Compound	Case	Functional	Remark	Result
reaction MoO(PhEt)* → Mo(PhEt)* + O* on Mo(111)	PhEt: ethylbenzene	r²SCAN+rVV10//rev-vdW-DF2	the same calculation in rev-vdW-DF2 missed its lab check	activation barrier from the adsorbed reactant 0.88 eV
reaction Ru(dmbd)(CO)3* → Ru(dmbd)(CO)2* + CO* on Ru(0001) precovered with 5.0 O per nm²	1.59 nm² cell, dmbd: 2,3-dimethylbutadiene	rev-vdW-DF2	this method missed its lab check on clean surfaces' barriers	activation barrier from the adsorbed reactant 0.09 eV; energy of the transition state relative to the gas-phase reactant -2.93 eV; energy of the transition state less that on the clean surface, both relative to the gas 0.63 eV